Computed values

r2SCAN+rVV10 predicts that the AlAs (100) surface (Pbam) has an E_vac − E_VBM of 5.68 eV. In experiments on AlAs (F-43m), the ionisation energy is 6 eV.